r²SCAN gives Ge2Si3 (Imm2) (-0.5% uniaxial strain along [001]) an electron effective mass of 0.27 m_0.
rSCAN gives Ga4Al3Sb7 (R3m) an electron effective mass of 0.05 m_0.
PBE+D3(BJ) predicts that MoSeTe (P-6m2) (remark: doubtful) has an electron effective mass of 0.47 m_0.
GLLB-SC gives InGaSe2 (P-6m2) an electron effective mass of 0.13 m_0.
r²SCAN predicts that TaNbO5 (C2/m) (remark: doubtful) has an electron effective mass of 0.43 m_0.
GGA-PBEsol gives InGa2P3 (I-4m2) (applied [100]–[001] shear of +6.75%) an electron effective mass of 0.18 m_0.
GGA-PBEsol predicts that SnSi5C6 (P31m) has an electron effective mass of 0.38 m_0.
LAK predicts that NaInClI (P4/mmm) has an electron effective mass of 0.22 m_0.